Relaxed structures from a DFT study of B on Si's site near the interface of Si4O5N2 on Si(001)

They can include metastable forms and reference structures, such as a clean host or a free molecule. Learned potentials proposed many of the starting structures, and made any amorphous part.

A periodic cell (BH6N22O54Si153, net moment 1 μB), relaxed in r2SCAN:
236
Lattice="11.5491 0 0 0 11.5491 0 -0.5436 -0.5228 28.8671" pbc="T T T"
O 10.905 7.257 0.155
O 0.392 11.326 0.313
O 3.303 11.323 0.346
Si 9.408 3.849 0.407
Si 2.121 3.604 0.529
Si 10.296 11.405 0.503
O 5.143 6.024 0.599
Si 4.949 11.259 0.606
Si 4.568 7.536 0.65
Si 5.174 3.286 0.785
Si 9.467 7.428 0.979
Si 2.261 7.6 0.987
Si 1.839 11.364 1.12
Si 9.577 1.814 1.768
O 5.531 8.07 1.858
Si 5.463 5.225 2.031
Si 1.782 5.535 2.001
Si 9.548 9.558 1.957
Si 5.489 1.472 2.121
Si 1.813 1.878 2.182
Si 9.388 5.473 2.166
Si 5.532 9.662 2.292
Si 1.816 9.42 2.381
Si 7.598 1.728 3.229
Si 11.347 1.862 3.384
Si 7.409 5.579 3.379
Si 11.391 5.556 3.395
Si 7.619 9.645 3.385
Si 3.633 5.554 3.486
Si 11.331 9.458 3.507
Si 3.676 1.736 3.585
Si 3.68 9.571 3.739
Si 7.496 3.644 4.72
Si 7.503 7.59 4.681
Si 7.585 -0.059 4.798
Si 11.374 3.707 4.843
Si 11.354 7.49 4.799
Si 11.359 11.453 4.774
Si 3.689 3.685 4.903
Si 3.697 7.505 4.865
Si 3.633 -0.086 5.034
Si 9.404 7.531 6.122
Si 1.661 -0.109 6.244
Si 5.656 -0.113 6.2
Si 9.471 -0.101 6.183
Si 1.738 3.681 6.225
Si 5.64 3.668 6.199
Si 9.413 3.699 6.15
Si 1.732 7.532 6.175
Si 5.645 7.549 6.166
Si 5.642 5.623 7.541
Si 9.418 5.628 7.53
Si 1.71 9.475 7.525
Si 5.617 9.484 7.53
Si 9.442 9.479 7.497
Si 1.72 1.783 7.609
Si 5.622 1.769 7.586
Si 9.453 1.796 7.566
Si 1.742 5.626 7.57
Si 3.678 1.754 8.917
Si 7.534 1.762 8.939
Si 3.696 5.633 8.91
Si 7.53 5.631 8.94
Si 11.351 5.633 8.919
Si 3.651 9.496 8.86
Si 7.534 9.493 8.898
Si 11.354 9.487 8.894
Si 11.361 1.781 8.956
Si 3.659 7.598 10.248
Si -0.174 -0.161 10.307
Si 3.66 -0.168 10.279
Si 7.523 -0.158 10.315
Si -0.176 3.699 10.291
Si 3.681 3.679 10.259
Si 7.518 3.685 10.274
Si -0.174 7.589 10.266
Si 7.528 7.585 10.271
Si 9.436 3.648 11.618
Si 1.769 3.662 11.637
Si 5.595 3.688 11.632
Si 9.461 7.61 11.625
Si 5.581 7.662 11.609
Si 1.763 -0.171 11.687
Si 5.564 -0.159 11.663
Si 9.455 -0.154 11.681
Si 1.746 7.565 11.654
Si 9.48 5.619 12.843
Si 5.533 5.699 12.852
Si 5.561 1.76 13.022
Si 1.754 5.592 12.964
Si 1.746 1.757 13.06
Si 9.444 1.761 13.057
Si 1.801 9.465 13.086
Si 5.614 9.525 13.114
Si 9.449 9.496 13.077
Si 7.515 5.778 14.047
Si -0.214 5.445 14.257
Si 3.69 5.678 14.319
Si -0.183 1.71 14.449
Si 7.481 1.724 14.39
Si 3.67 1.812 14.447
Si -0.156 9.426 14.412
Si 3.712 9.462 14.537
Si 7.556 9.627 14.522
Si 7.329 3.86 15.291
Si -0.126 7.367 15.543
Si 7.532 7.549 15.598
Si -0.186 -0.23 15.828
Si 3.729 -0.1 15.833
Si -0.262 3.617 15.842
Si 3.61 3.811 15.757
Si 3.731 7.476 15.888
Si 7.622 -0.015 16.072
Si 9.066 3.859 16.759
Si 5.626 4.443 16.812
Si 9.487 7.083 16.796
Si 5.783 6.799 16.96
Si 1.68 6.888 16.956
Si 1.744 0.159 17.058
H 1.728 1.658 17.068
Si 1.703 4.371 17.087
Si 5.577 -0.044 17.328
N 9.288 5.426 17.422
Si 9.684 -0.034 17.512
O 8.301 2.755 17.781
O 1.361 7.859 18.249
O 5.357 10.103 18.216
N 5.652 1.339 18.444
O 6.046 3.947 18.355
N 9.771 7.627 18.433
O 6.294 6.973 18.51
O 9.483 10.226 18.477
O 10.235 1.126 18.567
Si 6.907 2.591 18.625
O 1.98 3.689 18.56
Si 9.698 5.997 18.966
Si 1.841 -0.067 19.405
Si 9.39 8.93 19.448
O 11.134 5.433 19.465
N 3.562 -0.11 19.627
O 3.411 8.66 19.574
Si 4.426 9.931 19.566
Si 1.801 8.368 19.72
Si 4.544 1.314 19.814
Si 7.137 7.051 19.902
N 1.042 1.474 19.979
N 7.799 8.656 20.028
Si 10.862 1.318 20.08
O 7.42 2.307 20.122
Si 1.921 3.026 20.05
N 8.477 5.903 20.134
N 1.189 9.982 20.112
N 3.484 2.513 20.586
O 1.353 7.086 20.692
O 7.561 -0.309 20.82
Si 0.435 5.687 20.837
O 10.372 9.014 20.788
O 5.414 9.698 20.822
O 10.587 -0.025 20.92
H 6.126 6.825 20.933
O 10.165 2.488 20.963
O 1.318 4.281 20.98
Si 7.018 9.738 21.087
Si -0.114 10.188 21.234
Si 7.064 1.18 21.261
N 5.379 1.159 21.36
Si 9 5.626 21.751
N 10.734 5.859 22.033
H 2.917 0.498 22.098
Si 3.885 1.599 22.094
O 8.618 4.136 22.247
Si 9.274 2.661 22.343
O 8.01 1.636 22.486
O 8.068 6.687 22.546
O 7.315 9.265 22.618
O 0.489 10.402 22.731
Si 7.213 7.806 23.328
O 5.62 7.438 23.364
O 3.941 2.035 23.661
O 10.178 2.459 23.651
Si 10.95 6.15 23.729
H 1.079 4.572 23.81
O 10.807 7.739 24.067
Si 0.969 10.91 24.236
H 7.05 4.367 24.328
N 0.837 5.424 24.302
O 3.203 8.092 24.348
O 2.502 -0.087 24.383
O 9.613 5.537 24.436
O 0.067 0.6 24.734
Si 4.685 7.517 24.685
Si 3.571 1.016 24.922
N 7.82 7.735 24.926
Si 10.521 1.758 25.09
N 7.082 4.947 25.154
N 0.854 9.477 25.171
Si 8.367 6.064 25.323
O 4.913 0.248 25.406
O 4.587 6.037 25.372
Si 10.888 8.722 25.368
O 9.779 9.897 25.451
Si 2.16 8.462 25.56
O 9.229 0.939 25.673
N 5.367 8.627 25.816
Si 1.283 5.479 25.983
Si 7.054 8.829 26.034
N 7.274 10.552 26.024
O 3.033 1.916 26.148
O 10.996 2.889 26.09
Si 5.712 5.143 26.156
O 1.756 7.029 26.195
Si 8.906 11.018 26.25
O 2.498 4.464 26.345
Si 5.93 -0.088 26.64
O 10.843 7.839 26.715
O 2.931 9.321 26.689
N 5.086 3.665 26.779
N 8.841 6.119 26.948
Si 3.383 3.281 26.984
N -0.016 5.151 27.036
Si 4.444 9.091 27.167
O 6.472 1.288 27.301
B -0.384 3.63 27.344
O 6.268 6.026 27.415
Si 10.458 6.401 27.416
O 7.437 8.373 27.553
Si 6.089 2.76 27.899
Si 7.61 6.782 27.933
N 5.082 10.538 27.872
O 9.205 10.966 27.854
O 0.68 2.961 28.088
O 9.991 3.605 28.208
O 4.41 7.897 28.242
O 7.464 3.43 28.425
H 1.189 7.344 28.508
N 3.166 2.989 28.71

A periodic cell (BH6N22O54Si153, charge -1), relaxed in r2SCAN:
236
Lattice="11.5491 0 0 0 11.5491 0 -0.5436 -0.5228 28.8671" pbc="T T T"
O 10.861 7.341 0.141
O 0.429 11.199 0.273
O 3.315 11.281 0.337
O 9.752 2.575 0.537
Si 10.338 11.218 0.52
Si 2.092 3.634 0.572
O 5.138 6.038 0.576
Si 4.557 7.546 0.649
Si 4.959 11.256 0.619
Si 5.198 3.332 0.737
Si 9.43 7.382 1.009
Si 2.261 7.597 1.015
Si 1.854 11.319 1.119
Si 9.674 1.564 1.818
O 5.543 8.068 1.841
Si 5.481 5.236 2.011
Si 9.446 5.338 1.999
Si 1.818 5.537 2.032
Si 9.56 9.47 1.992
Si 5.509 1.5 2.062
Si 1.828 1.845 2.149
Si 5.554 9.66 2.284
Si 1.84 9.414 2.408
Si 7.621 1.703 3.2
Si 7.484 5.542 3.289
Si 11.406 1.812 3.429
Si 11.382 5.533 3.354
Si 7.631 9.622 3.396
Si 3.702 1.735 3.55
Si 3.676 5.566 3.498
Si 11.356 9.413 3.533
Si 3.718 9.558 3.749
Si 7.537 7.542 4.647
Si 7.524 3.63 4.679
Si 7.597 -0.07 4.79
Si 11.398 3.696 4.826
Si 11.368 7.443 4.797
Si 11.387 11.412 4.795
Si 3.713 3.674 4.882
Si 3.727 7.502 4.877
Si 3.66 -0.078 5.013
Si 9.431 3.685 6.132
Si 9.421 7.508 6.118
Si 1.761 3.678 6.212
Si 5.669 3.659 6.175
Si 1.752 7.508 6.173
Si 5.684 7.524 6.157
Si 1.699 11.42 6.245
Si 5.673 11.426 6.197
Si 9.485 11.433 6.181
Si 5.666 5.604 7.535
Si 9.431 5.608 7.525
Si 1.731 9.456 7.521
Si 5.642 9.466 7.518
Si 9.453 9.462 7.491
Si 1.737 1.776 7.596
Si 5.644 1.764 7.575
Si 9.466 1.786 7.556
Si 1.765 5.611 7.572
Si 3.695 1.749 8.907
Si 7.549 1.755 8.935
Si 11.377 1.774 8.946
Si 3.718 5.621 8.909
Si 7.547 5.615 8.941
Si 11.367 5.62 8.914
Si 3.673 9.478 8.853
Si 7.549 9.482 8.898
Si 11.371 9.478 8.886
Si 3.676 7.588 10.249
Si -0.164 -0.168 10.301
Si 3.674 -0.178 10.268
Si 7.535 -0.166 10.313
Si -0.165 3.688 10.29
Si 3.697 3.668 10.259
Si 7.532 3.674 10.278
Si -0.164 7.581 10.261
Si 7.54 7.575 10.271
Si 9.449 3.641 11.62
Si 1.78 3.656 11.635
Si 5.606 3.679 11.636
Si 9.473 7.605 11.624
Si 5.594 7.655 11.611
Si 1.775 -0.176 11.678
Si 5.574 -0.164 11.66
Si 9.467 -0.158 11.68
Si 1.757 7.559 11.65
Si 9.489 5.614 12.844
Si 5.543 5.693 12.856
Si 5.567 1.752 13.026
Si 1.761 5.587 12.964
Si 1.752 1.751 13.059
Si 9.45 1.756 13.061
Si 1.806 9.463 13.084
Si 5.621 9.522 13.115
Si 9.457 9.493 13.078
Si 7.524 5.774 14.047
Si -0.207 5.447 14.258
Si 3.695 5.675 14.319
Si -0.176 1.711 14.449
Si 7.486 1.721 14.392
Si 3.673 1.811 14.449
Si -0.15 9.428 14.415
Si 3.716 9.461 14.535
Si 7.563 9.626 14.523
Si 7.332 3.859 15.293
Si -0.124 7.369 15.547
Si 7.535 7.548 15.598
Si -0.187 -0.225 15.835
Si 3.727 -0.101 15.836
Si -0.261 3.619 15.844
Si 3.609 3.81 15.762
Si 3.731 7.476 15.887
Si 7.623 -0.015 16.079
Si 9.066 3.862 16.76
Si 5.626 4.445 16.81
Si 9.487 7.087 16.798
Si 5.782 6.801 16.954
Si 1.68 6.892 16.96
Si 1.742 0.16 17.064
H 1.734 1.659 17.086
Si 1.7 4.375 17.088
Si 5.575 -0.041 17.329
N 9.282 5.43 17.428
Si 9.681 -0.023 17.519
O 8.299 2.762 17.788
O 5.347 10.11 18.224
O 1.36 7.862 18.259
N 5.648 1.344 18.448
O 6.042 3.953 18.359
N 9.765 7.631 18.441
O 6.286 6.981 18.509
O 9.49 10.234 18.486
O 10.221 1.141 18.581
Si 6.903 2.598 18.627
O 1.967 3.698 18.568
Si 9.685 6.001 18.972
Si 1.829 -0.06 19.411
O 11.118 5.434 19.476
Si 9.386 8.937 19.451
N 3.552 -0.101 19.634
O 3.399 8.67 19.592
Si 4.416 9.94 19.572
Si 1.789 8.375 19.73
Si 4.536 1.322 19.812
Si 7.126 7.064 19.9
N 1.029 1.482 19.993
N 7.791 8.668 20.027
Si 10.848 1.329 20.094
O 7.415 2.319 20.127
Si 1.909 3.034 20.055
N 8.461 5.912 20.139
N 1.178 9.989 20.128
N 3.474 2.522 20.586
O 1.337 7.092 20.703
O 7.554 -0.296 20.818
Si 0.418 5.693 20.846
O 10.362 9.019 20.798
O 5.406 9.711 20.827
O 10.564 -0.022 20.917
H 6.112 6.843 20.93
O 10.165 2.489 21.007
O 1.305 4.288 20.99
Si 7.011 9.751 21.086
Si -0.13 10.201 21.244
Si 7.055 1.192 21.262
N 5.371 1.171 21.359
Si 8.978 5.638 21.759
N 10.712 5.867 22.039
H 2.915 0.503 22.098
Si 3.876 1.609 22.091
O 8.601 4.148 22.261
Si 9.256 2.672 22.375
O 7.993 1.644 22.496
O 8.043 6.704 22.548
O 7.31 9.283 22.617
O 0.455 10.448 22.744
Si 7.192 7.829 23.331
O 5.594 7.476 23.357
O 3.928 2.052 23.653
O 10.124 2.48 23.713
Si 10.92 6.172 23.733
H 1.036 4.58 23.832
O 10.79 7.767 24.042
H 7.027 4.408 24.298
N 0.792 5.432 24.321
O 3.16 8.115 24.341
Si 0.938 10.947 24.251
O 2.472 -0.056 24.378
O 9.583 5.574 24.447
Si 4.649 7.549 24.674
O 0.046 0.642 24.773
Si 3.55 1.039 24.918
N 7.795 7.766 24.93
N 7.04 4.996 25.119
Si 10.477 1.774 25.151
N 0.823 9.506 25.168
O 4.534 6.061 25.339
Si 8.328 6.097 25.328
Si 10.853 8.757 25.341
O 4.886 0.263 25.404
O 9.748 9.934 25.41
Si 2.123 8.481 25.561
O 9.207 0.947 25.755
N 5.332 8.648 25.81
Si 1.224 5.497 26.005
Si 7.016 8.849 26.044
N 7.25 10.568 26.034
O 2.994 1.948 26.125
Si 5.669 5.177 26.122
O 10.915 2.908 26.177
O 1.701 7.049 26.193
Si 8.886 11.006 26.292
O 2.424 4.471 26.369
Si 5.904 -0.068 26.645
N 5.053 3.691 26.721
O 10.791 7.88 26.686
O 2.901 9.34 26.68
Si 3.363 3.305 26.972
N 8.794 6.141 26.958
N -0.098 5.19 27.052
Si 4.412 9.113 27.169
O 6.437 1.318 27.282
B -0.51 3.714 27.392
O 6.219 6.069 27.374
Si 10.404 6.469 27.419
O 7.399 8.389 27.561
Si 6.145 2.838 27.816
N 5.066 10.55 27.865
O 9.208 10.855 27.879
O 7.587 3.55 28.02
Si 7.555 6.8 27.953
O 4.374 7.913 28.233
O 0.43 3.057 28.287
H 1.174 7.328 28.538
N 3.133 3.004 28.678
Si 9.129 3.536 28.682

A periodic cell (BH6N22O54Si153, charge -1), relaxed in r2SCAN:
236
Lattice="11.5491 0 0 0 11.5491 0 -0.5436 -0.5228 28.8671" pbc="T T T"
O 10.922 7.261 0.151
O 0.411 11.323 0.288
O 3.317 11.318 0.32
Si 9.429 3.845 0.411
Si 2.136 3.609 0.537
Si 10.318 11.401 0.503
O 5.156 6.027 0.589
Si 4.578 7.537 0.65
Si 4.96 11.251 0.609
Si 5.189 3.29 0.793
Si 9.486 7.43 0.985
Si 2.274 7.605 0.991
Si 1.857 11.363 1.11
Si 9.6 1.81 1.755
O 5.541 8.065 1.858
Si 9.572 9.561 1.95
Si 5.477 5.228 2.025
Si 1.798 5.537 1.987
Si 5.499 1.466 2.107
Si 1.832 1.871 2.161
Si 9.405 5.471 2.159
Si 5.546 9.664 2.278
Si 1.835 9.434 2.37
Si 7.612 1.726 3.216
Si 11.369 1.859 3.377
Si 7.423 5.584 3.372
Si 11.41 5.561 3.393
Si 7.635 9.644 3.373
Si 3.649 5.565 3.482
Si 11.354 9.452 3.505
Si 3.689 1.738 3.578
Si 3.701 9.574 3.733
Si 7.512 3.643 4.707
Si 7.518 7.592 4.674
Si 7.599 -0.059 4.785
Si 11.393 3.704 4.829
Si 11.368 7.49 4.795
Si 11.375 11.454 4.762
Si 3.706 3.687 4.888
Si 3.71 7.513 4.857
Si 3.646 -0.079 5.023
Si 9.43 3.699 6.139
Si 9.419 7.53 6.119
Si 1.677 -0.11 6.237
Si 5.669 -0.113 6.191
Si 9.488 -0.103 6.172
Si 1.755 3.682 6.216
Si 5.655 3.67 6.189
Si 1.747 7.532 6.172
Si 5.658 7.55 6.161
Si 5.661 5.623 7.534
Si 9.431 5.626 7.524
Si 1.721 9.476 7.519
Si 5.631 9.485 7.523
Si 9.455 9.48 7.492
Si 1.735 1.784 7.599
Si 5.639 1.769 7.576
Si 9.467 1.795 7.555
Si 1.758 5.626 7.564
Si 3.692 1.755 8.909
Si 7.548 1.763 8.931
Si 11.376 1.781 8.948
Si 3.711 5.632 8.903
Si 7.545 5.629 8.936
Si 11.366 5.631 8.914
Si 3.664 9.497 8.853
Si 7.548 9.493 8.893
Si 11.369 9.487 8.89
Si 3.674 7.598 10.243
Si -0.162 -0.16 10.303
Si 3.674 -0.168 10.273
Si 7.536 -0.158 10.31
Si -0.163 3.697 10.287
Si 3.698 3.678 10.254
Si 7.534 3.683 10.271
Si -0.161 7.588 10.262
Si 7.543 7.585 10.268
Si 9.45 3.646 11.615
Si 1.784 3.661 11.632
Si 5.61 3.686 11.628
Si 1.761 7.564 11.648
Si 9.475 7.609 11.622
Si 5.596 7.662 11.604
Si 1.777 -0.17 11.681
Si 5.578 -0.159 11.658
Si 9.469 -0.154 11.678
Si 9.495 5.617 12.841
Si 5.55 5.699 12.848
Si 5.575 1.758 13.02
Si 1.769 5.591 12.96
Si 1.76 1.756 13.057
Si 9.457 1.761 13.056
Si 1.815 9.465 13.081
Si 5.629 9.525 13.11
Si 9.463 9.496 13.074
Si 7.53 5.777 14.044
Si -0.199 5.445 14.252
Si 3.706 5.676 14.314
Si -0.169 1.71 14.445
Si 7.495 1.724 14.387
Si 3.684 1.812 14.443
Si -0.141 9.425 14.407
Si 3.726 9.461 14.531
Si 7.571 9.625 14.519
Si 7.344 3.86 15.29
Si -0.111 7.367 15.539
Si 7.547 7.548 15.596
Si -0.172 -0.231 15.825
Si 3.744 -0.101 15.829
Si -0.248 3.617 15.839
Si 3.625 3.81 15.755
Si 3.747 7.474 15.884
Si 7.637 -0.016 16.07
Si 9.082 3.859 16.755
Si 5.64 4.442 16.809
Si 9.502 7.084 16.792
Si 1.696 6.886 16.949
Si 5.798 6.797 16.955
Si 1.759 0.158 17.053
H 1.745 1.657 17.071
Si 1.717 4.37 17.082
Si 5.592 -0.045 17.322
N 9.303 5.427 17.421
Si 9.698 -0.035 17.506
O 8.317 2.757 17.781
O 1.379 7.856 18.246
O 5.372 10.103 18.215
N 5.667 1.338 18.441
O 6.059 3.946 18.355
N 9.788 7.627 18.431
O 6.308 6.972 18.509
O 9.499 10.227 18.477
O 10.249 1.124 18.565
Si 6.921 2.591 18.621
O 1.996 3.69 18.558
Si 9.715 5.996 18.963
Si 1.856 -0.068 19.397
Si 9.406 8.93 19.445
O 11.15 5.432 19.464
N 3.577 -0.111 19.626
O 3.426 8.66 19.574
Si 4.442 9.931 19.563
Si 1.817 8.367 19.715
Si 4.559 1.313 19.81
Si 7.154 7.05 19.898
N 1.058 1.474 19.976
Si 1.937 3.025 20.046
N 7.815 8.656 20.025
Si 10.878 1.317 20.076
O 7.433 2.306 20.119
N 8.494 5.903 20.131
N 1.204 9.981 20.107
N 3.499 2.512 20.584
O 1.369 7.085 20.69
O 7.577 -0.309 20.818
Si 0.45 5.687 20.836
O 10.388 9.014 20.786
O 5.429 9.698 20.819
O 10.604 -0.026 20.917
H 6.143 6.824 20.93
O 10.181 2.486 20.961
O 1.334 4.28 20.978
Si 7.034 9.736 21.085
Si -0.096 10.188 21.231
Si 7.079 1.18 21.257
N 5.394 1.158 21.357
Si 9.017 5.627 21.75
N 10.749 5.859 22.031
H 2.933 0.497 22.094
Si 3.9 1.598 22.091
O 8.633 4.136 22.242
Si 9.29 2.662 22.342
O 8.025 1.637 22.482
O 8.084 6.69 22.539
O 7.331 9.265 22.615
O 0.511 10.403 22.725
Si 7.23 7.806 23.328
O 5.637 7.437 23.36
O 10.192 2.459 23.649
O 3.957 2.035 23.656
Si 10.966 6.15 23.729
H 1.069 4.553 23.821
O 10.826 7.74 24.062
Si 0.988 10.91 24.233
H 7.071 4.362 24.33
N 0.851 5.42 24.298
O 3.222 8.091 24.339
O 2.52 -0.084 24.378
O 9.625 5.539 24.428
O 0.083 0.6 24.723
Si 4.704 7.516 24.685
Si 3.589 1.019 24.923
N 7.837 7.737 24.923
Si 10.538 1.758 25.091
N 7.098 4.948 25.151
N 0.872 9.477 25.163
Si 8.382 6.065 25.325
O 4.932 0.25 25.4
O 4.606 6.034 25.367
Si 10.905 8.723 25.366
O 9.797 9.899 25.445
Si 2.179 8.461 25.554
O 9.248 0.937 25.67
N 5.384 8.626 25.812
Si 1.3 5.477 25.983
Si 7.07 8.83 26.033
N 7.29 10.553 26.017
O 3.05 1.921 26.144
O 11.018 2.889 26.084
Si 5.729 5.14 26.158
O 1.773 7.028 26.182
O 2.516 4.462 26.336
Si 8.922 11.017 26.252
Si 5.944 -0.088 26.642
O 10.862 7.838 26.708
O 2.952 9.322 26.677
N 5.104 3.664 26.778
N 8.86 6.122 26.945
Si 3.398 3.283 26.992
N 0.001 5.152 27.032
Si 4.461 9.091 27.168
O 6.485 1.29 27.297
B -0.365 3.629 27.35
O 6.289 6.03 27.408
Si 10.477 6.402 27.418
O 7.456 8.373 27.549
Si 6.104 2.76 27.908
Si 7.63 6.783 27.938
N 5.1 10.536 27.867
O 9.218 10.961 27.851
O 0.7 2.963 28.086
O 10.005 3.604 28.2
O 4.423 7.891 28.234
O 7.485 3.428 28.42
H 1.209 7.345 28.508
N 3.182 2.993 28.708

A periodic cell (BH6N22O54Si153, charge +1), relaxed in r2SCAN:
236
Lattice="11.5491 0 0 0 11.5491 0 -0.5436 -0.5228 28.8671" pbc="T T T"
O 10.911 7.249 0.136
O 3.312 11.33 0.323
O 0.427 11.373 0.29
Si 9.474 3.821 0.377
Si 10.323 11.4 0.501
O 4.972 5.994 0.561
Si 4.526 7.551 0.625
Si 4.962 11.221 0.601
Si 5.245 3.246 0.78
Si 2.434 3.342 0.8
O 1.585 4.688 0.878
Si 9.47 7.452 0.975
Si 2.242 7.766 1.009
Si 1.863 11.346 1.113
Si 9.609 1.81 1.744
O 5.532 8.027 1.82
Si 5.377 5.223 1.995
Si 9.569 9.575 1.952
Si 5.537 1.43 2.102
Si 9.369 5.481 2.118
Si 1.652 5.824 2.14
Si 1.856 1.749 2.346
Si 5.544 9.624 2.264
Si 1.815 9.505 2.454
Si 7.63 1.733 3.229
Si 7.367 5.572 3.329
Si 11.324 1.904 3.42
Si 7.623 9.637 3.369
Si 3.589 5.563 3.507
Si 11.284 5.64 3.482
Si 11.316 9.491 3.541
Si 3.788 1.713 3.653
Si 3.722 9.57 3.751
Si 7.491 3.656 4.704
Si 7.494 7.581 4.661
Si 7.597 -0.066 4.787
Si 11.357 -0.064 4.797
Si 3.687 3.691 4.921
Si 11.366 3.749 4.867
Si 3.687 7.516 4.883
Si 11.311 7.555 4.866
Si 3.667 11.441 5.075
Si 5.689 -0.109 6.225
Si 9.466 -0.085 6.197
Si 1.735 3.691 6.243
Si 5.647 3.684 6.205
Si 9.396 3.718 6.16
Si 1.722 7.543 6.196
Si 5.647 7.551 6.167
Si 9.363 7.554 6.159
Si 1.673 -0.098 6.253
Si 9.408 5.642 7.547
Si 1.705 9.489 7.536
Si 5.626 9.483 7.54
Si 9.423 9.501 7.521
Si 1.718 1.791 7.619
Si 5.628 1.782 7.592
Si 9.439 1.813 7.573
Si 1.742 5.637 7.585
Si 5.649 5.633 7.551
Si 3.679 1.766 8.92
Si 3.698 5.642 8.917
Si 11.348 5.639 8.928
Si 3.652 9.506 8.862
Si 7.527 9.507 8.924
Si 11.349 9.495 8.902
Si 7.529 1.777 8.954
Si 11.354 1.789 8.959
Si 7.527 5.64 8.958
Si -0.183 -0.152 10.313
Si 3.659 -0.159 10.28
Si 7.513 -0.143 10.33
Si -0.18 3.704 10.298
Si 3.684 3.688 10.264
Si 7.516 3.696 10.289
Si -0.177 7.597 10.273
Si 3.66 7.609 10.252
Si 7.528 7.595 10.287
Si 1.768 3.668 11.638
Si 5.592 3.696 11.64
Si 9.434 3.654 11.625
Si 9.461 7.617 11.633
Si 5.579 7.672 11.615
Si 1.76 -0.162 11.684
Si 5.556 -0.147 11.671
Si 9.45 -0.145 11.687
Si 1.746 7.571 11.655
Si 9.478 5.625 12.848
Si 5.531 5.708 12.855
Si 5.556 1.768 13.028
Si 1.754 5.598 12.964
Si 1.744 1.763 13.06
Si 9.441 1.769 13.062
Si 1.799 9.474 13.083
Si 5.611 9.534 13.118
Si 9.446 9.504 13.08
Si 7.512 5.784 14.047
Si -0.214 5.451 14.252
Si 3.688 5.681 14.318
Si -0.184 1.716 14.445
Si 7.478 1.729 14.388
Si 3.667 1.819 14.447
Si -0.156 9.434 14.408
Si 3.708 9.467 14.534
Si 7.554 9.632 14.52
Si 7.324 3.865 15.287
Si -0.128 7.375 15.534
Si 7.524 7.556 15.597
Si -0.188 -0.224 15.825
Si 3.73 -0.096 15.827
Si -0.262 3.623 15.835
Si 3.609 3.815 15.758
Si 3.726 7.481 15.882
Si 7.625 -0.011 16.065
Si 9.067 3.863 16.743
Si 5.625 4.445 16.812
Si 9.483 7.09 16.78
Si 1.676 6.89 16.942
Si 1.744 0.169 17.044
Si 5.774 6.801 16.951
H 1.731 1.668 17.066
Si 1.698 4.379 17.074
Si 5.584 -0.045 17.311
N 9.282 5.431 17.407
Si 9.681 -0.03 17.504
O 8.311 2.76 17.775
O 1.355 7.855 18.241
O 5.364 10.106 18.209
N 5.663 1.341 18.428
O 6.052 3.95 18.356
N 9.768 7.629 18.423
O 6.273 6.977 18.51
O 9.479 10.232 18.476
O 10.232 1.126 18.569
Si 6.916 2.595 18.613
O 1.97 3.704 18.555
Si 9.694 5.998 18.946
Si 1.843 -0.062 19.383
Si 9.386 8.931 19.433
O 11.127 5.427 19.45
N 3.564 -0.107 19.613
O 3.41 8.662 19.565
Si 4.426 9.933 19.55
Si 1.801 8.371 19.703
Si 4.55 1.316 19.783
Si 7.13 7.052 19.886
N 1.046 1.479 19.973
Si 1.922 3.031 20.034
N 7.797 8.652 20.022
Si 10.868 1.319 20.071
O 7.433 2.303 20.112
N 8.471 5.901 20.119
N 1.189 9.986 20.096
N 3.489 2.518 20.564
O 1.348 7.089 20.685
O 7.568 -0.316 20.823
Si 0.437 5.688 20.809
O 10.367 9.014 20.778
O 5.408 9.7 20.814
O 10.595 -0.018 20.928
H 6.137 6.824 20.936
O 10.178 2.489 20.97
O 1.324 4.288 20.979
Si 7.011 9.734 21.072
Si 7.067 1.176 21.244
Si -0.115 10.185 21.206
N 5.382 1.157 21.336
Si 8.997 5.618 21.723
N 10.73 5.853 22.014
H 2.91 0.506 22.076
Si 3.887 1.598 22.053
Si 9.268 2.659 22.327
O 8.622 4.137 22.253
O 8.011 1.632 22.48
O 8.081 6.663 22.562
O 7.297 9.251 22.609
O 0.489 10.376 22.716
Si 7.211 7.793 23.305
O 5.621 7.397 23.364
O 3.956 2.025 23.628
H 1.291 4.758 23.649
O 10.164 2.466 23.662
Si 10.943 6.142 23.696
O 10.793 7.731 24.044
Si 0.995 10.876 24.197
H 7.015 4.421 24.294
N 0.833 5.408 24.275
O 2.527 -0.127 24.351
O 3.185 8.037 24.355
O 9.639 5.528 24.467
O 0.109 0.586 24.712
Si 4.684 7.498 24.677
Si 3.588 0.992 24.864
N 7.825 7.738 24.911
Si 10.547 1.713 25.041
N 7.086 4.95 25.154
N 0.86 9.456 25.152
Si 8.365 6.078 25.303
Si 10.881 8.73 25.325
O 4.923 0.245 25.392
O 4.577 6.023 25.391
O 9.787 9.915 25.415
Si 2.149 8.429 25.564
O 9.275 0.95 25.71
N 5.365 8.627 25.788
Si 1.273 5.459 25.937
Si 7.051 8.83 26.01
N 7.286 10.553 26.013
O 3.019 1.913 26.07
O -0.43 2.84 26.077
Si 5.722 5.148 26.161
O 1.731 6.996 26.223
Si 8.918 11.012 26.251
O 2.434 4.42 26.405
Si 5.93 -0.102 26.627
O 10.828 7.865 26.691
O 2.923 9.295 26.682
N 5.1 3.653 26.762
Si 3.414 3.246 26.915
N -0.12 5.143 26.923
N 8.822 6.115 26.944
B 10.865 3.795 27.04
Si 4.443 9.079 27.147
O 6.474 1.276 27.289
Si 10.421 6.458 27.399
O 6.266 5.991 27.451
O 7.418 8.368 27.532
O 9.228 10.938 27.847
Si 6.145 2.76 27.867
Si 7.596 6.791 27.942
N 5.082 10.523 27.852
O 10.155 3.428 28.168
O 4.414 7.866 28.2
O 7.567 3.404 28.318
H 1.115 7.446 28.54
N 3.181 2.801 28.61
